First-principles data

r2SCAN molecular dynamics predicts that a recoil event initiated on the oxygen sublattice of HfO₂ (hafnium dioxide) (baddeleyite, monoclinic angle β = 99°, a < b < c, 3 Hf nearest neighbours, 192-atom box at 0 K, PKA kicked along [1 -0.98 0.34], 17° off the direction to a bonded neighbour, path passing 0.6 Å from the Hf atom 2.0 Å in front) has a maximum displacement of the primary knock-on atom after a recoil of 11.9 eV of 1.68 angstrom, a maximum displacement of the primary knock-on atom after a recoil of 14.3 eV of 1.86 angstrom, a maximum displacement of the primary knock-on atom after a recoil of 17.2 eV of 2.01 angstrom, a maximum displacement of the primary knock-on atom after a recoil of 20.6 eV of 2.15 angstrom, a maximum displacement of the primary knock-on atom after a recoil of 24.8 eV of 2.28 angstrom and a maximum displacement of the primary knock-on atom after a recoil of 29.7 eV of 2.42 angstrom.

r2SCAN molecular dynamics gives a recoil event initiated on the fluorine sublattice of AlF₃ (aluminum trifluoride) (α-AlF₃, CN = 2 (Al), 176 atoms, 0 K, knock-on ~3° from [1̄010], 78° from the closest bond, miss distance 0.2 Å to the F atom 3.4 Å in front) a maximum displacement of the primary knock-on atom after a recoil of 11.9 eV of 2.05 angstrom, a maximum displacement of the primary knock-on atom after a recoil of 14.3 eV of 2.16 angstrom, a maximum displacement of the primary knock-on atom after a recoil of 17.2 eV of 2.61 angstrom, a maximum displacement of the primary knock-on atom after a recoil of 18.8 eV of 2.98 angstrom and a maximum displacement of the primary knock-on atom after a recoil of 20.6 eV of 3.58 angstrom.

r2SCAN molecular dynamics gives a recoil event initiated on the silicon sublattice of SiC (silicon carbide) in P6₃mc (4H, one of the inequivalent sites, 4 bonds to C, 192-atom cell, T = 0 K, recoil ~3° off [0001̄], 68° off the vector to a bonded neighbor, impact parameter b = 0.2 Å for C lying 3.1 Å ahead) a maximum displacement of the primary knock-on atom after a recoil of 35.7 eV of 2.16 angstrom, a maximum displacement of the primary knock-on atom after a recoil of 39.1 eV of 2.24 angstrom, a maximum displacement of the primary knock-on atom after a recoil of 42.8 eV of 2.31 angstrom, a maximum displacement of the primary knock-on atom after a recoil of 51.4 eV of 2.47 angstrom, a maximum displacement of the primary knock-on atom after a recoil of 61.6 eV of 2.64 angstrom and a maximum displacement of the primary knock-on atom after a recoil of 74 eV of 2.83 angstrom.

r2SCAN molecular dynamics gives a recoil event initiated on the gallium sublattice of GaN (gallium(III) nitride) in P6₃mc (wurtzite lattice, 4 N nearest neighbours, simulation cell of 192 atoms at 0 K, initial velocity at roughly 3° to [112̄0] and 33° to the direction towards a bonded neighbour, along a line passing 0.2 Å from the Ga atom 3.2 Å in front) (remark: the pseudopotentials are a few % off in the closest collision) a maximum displacement of the primary knock-on atom after a recoil of 67.5 eV of 2.60 angstrom and a maximum displacement of the primary knock-on atom after a recoil of 74 eV of 2.65 angstrom.

r2SCAN molecular dynamics gives a recoil event initiated on the boron sublattice of BN (boron nitride) (hexagonal BN structure, bonded to 3 N, 192-atom cell at 0 K, at r2SCAN+rVV10's lattice, kicked about 3° off [10-10], 59° from pointing at a bonded neighbour, on a line that passes 0.1 Å from the N atom 2.9 Å ahead) a maximum displacement of the primary knock-on atom after a recoil of 35.7 eV of 2.02 angstrom, a maximum displacement of the primary knock-on atom after a recoil of 42.8 eV of 2.09 angstrom, a maximum displacement of the primary knock-on atom after a recoil of 51.4 eV of 2.15 angstrom, a maximum displacement of the primary knock-on atom after a recoil of 61.6 eV of 2.21 angstrom, a maximum displacement of the primary knock-on atom after a recoil of 67.5 eV of 2.23 angstrom and a maximum displacement of the primary knock-on atom after a recoil of 74 eV of 2.26 angstrom.

r2SCAN molecular dynamics gives a recoil event initiated on the tungsten sublattice of WSe₂ (tungsten diselenide) (2H, bonded to 6 Se, 150-atom periodic cell, 0 K, lattice optimised with r2SCAN+rVV10, four-index PKA direction [-1 0.5 0.5 0.29], 24° from the closest bond, path 1.0 Å from the Se atom lying 2.3 Å ahead) a maximum displacement of the primary knock-on atom after a recoil of 29.7 eV of 3.90 angstrom, a maximum displacement of the primary knock-on atom after a recoil of 32.6 eV of 4.07 angstrom and a maximum displacement of the primary knock-on atom after a recoil of 35.7 eV of 6.02 angstrom.

r2SCAN molecular dynamics predicts that a recoiling N atom in Si2N2O (sinoite structure, axes c < b < a, bonded to 3 Si, 200-atom cell at 0 K, kicked along [0.24 -0.08 -1], 35° from pointing at a bonded neighbour, on a line that passes 1.0 Å from the Si atom 1.4 Å ahead) has a maximum displacement of the primary knock-on atom after a recoil of 11.9 eV of 1.33 angstrom, a maximum displacement of the primary knock-on atom after a recoil of 14.3 eV of 1.54 angstrom, a maximum displacement of the primary knock-on atom after a recoil of 17.2 eV of 1.84 angstrom, a maximum displacement of the primary knock-on atom after a recoil of 18.8 eV of 2.58 angstrom, a maximum displacement of the primary knock-on atom after a recoil of 20.6 eV of 3.01 angstrom and a maximum displacement of the primary knock-on atom after a recoil of 22.6 eV of 3.23 angstrom.